Simulation summary

Crystal	System	Theory	Remark	log10(k_max / s⁻¹) at 300 °C in 100 Pa N₂, with k_max an upper bound on the rate constant
gas-phase reaction Al(N(CH3)2)3 → Al(N(CH3)2)2 + N(CH3)2	-	a collision-limit estimate on CCSD(T)//PBE0-D3(BJ) with Lindemann falloff	not checked against measurements	-14.9
the gas-phase reaction BH2OC(CF3)(CHC(CF3)(O)) → BHOC(CF3)(CHC(CF3)(O)) + H	-	a collision-limit estimate on PBE0-D3(BJ) with Lindemann falloff	not checked against measurements	0.4
gas-phase reaction WOBr3 → WBr3 + O	-	a collision-limit estimate on ωB97M-V//PBE0-D3(BJ) with Lindemann falloff	not checked against measurements	-43.1
gas-phase reaction CF4 → CF3 + F	-	a collision-limit estimate on ωB97M(2)//PBE0-D3(BJ) with Lindemann falloff	not checked against measurements	-33.0
gas-phase reaction WO2I2 → WO2I + I	-	a collision-limit estimate on ωB97M-V//PBE0-D3(BJ) with Lindemann falloff	not checked against measurements	-11.0
gas-phase reaction AlCl2F → AlCl2 + F	-	a collision-limit estimate on PBE0-D3(BJ) with Lindemann falloff	not checked against measurements	-41.4
gas-phase reaction Al(MeCp)(CH3)2 → AlH(CH3)2 + cyclo[C(CH2)CHCHCHCH]	-	transition-state theory on r2SCAN-D4//PBE0-D3(BJ) with Lindemann falloff	the same calculation in ωB97M-V missed its lab check on main-group rates; the saddle lies below the separated products; a bond opens before this saddle, over an unknown barrier	-2.6
gas-phase reaction Al(acac)(CH3)2 → Al(acac)(CH3) + CH3	acac: acetylacetonate	a collision-limit estimate on r2SCAN-D4//PBE0-D3(BJ) with Lindemann falloff	not checked against measurements	-9.7
the gas-phase reaction Al(acac)I2 → Al(CH3C(O)CHC(CH2)O)I2 + H	acac: acetylacetonate	a collision-limit estimate on ωB97M-V//PBE0-D3(BJ) with Lindemann falloff	not checked against measurements	-18.9
the gas-phase reaction RuF3 → RuF2 + F	-	a collision-limit estimate on ωB97M-V//PBE0-D3(BJ) with Lindemann falloff	not checked against measurements; spin-orbit coupling is treated only roughly	-15.5
gas-phase reaction SiF2(CH3)2 → SiF2CH3 + CH3	-	a collision-limit estimate on ωB97M(2)//PBE0-D3(BJ) with Lindemann falloff	not checked against measurements	-19.0
the gas-phase reaction MoOI2 → MoOI + I	-	a collision-limit estimate on r2SCAN-D4//PBE0-D3(BJ) with Lindemann falloff	not checked against measurements	-14.6